First-principles data

ZnSiSb$_{2}$ [Pna2$_{1}$] by DFT-PBEsol -> energy of formation 0.07 eV per atom
C12H12Se4 [C2/m], at 4.5 GPa by rVV10 (remark: doubtful) -> hole mass (harmonic mean over directions) 0.940 m_e
Y2IrCo3 [R-3m] by r²SCAN+rVV10 -> energy of formation -0.37 eV per atom
C5H3IN2O2 [P1], at 4 GPa by DFT (LDA) (remark: doubtful) -> hole mass (harmonic mean over directions) 0.945 m_e
SrIr$_{2}$In$_{9}$ [P6/mmm], under biaxial strain of -1.2% in the (11$\bar{2}$0) plane by MACE-MPA-0 (machine-learned potential) -> volume 24.7 Å³ per atom
Ba$_{3}$SrNi$_{4}$O$_{8}$ [Imm2], uniaxial strain ε = +0.5% along [001] by DFT-PBEsol -> volume 15.1 Å³ per atom
SnGeS2Se2 [Cm], +1% biaxial strain in the (100) plane by HSE06+D3 -> computed band gap 1.25 eV
V$_{2}$CrMo [P4/mmm] by PET-OMat-S (machine-learned potential) -> elastic constant C44 25.76 GPa, Poisson's ratio (Hill average) 0.399, longitudinal speed of sound in a polycrystal 6.010 km/s, transverse speed of sound in a polycrystal 2.462 km/s, elastic Debye temperature 348.6 K